First-principles data

## amorphous InGaZnO4 (cooled at 270 K/ps), O atom (bonded to 2 In and 2 Zn at 2.03 to 2.15 Å), defect-free, quenched sample 2
LAK on r2SCAN geometries results
remark: such values missed their lab check; a learned potential made the glass
quadrupole coupling C_Q of ¹⁷O: 3.94 MHz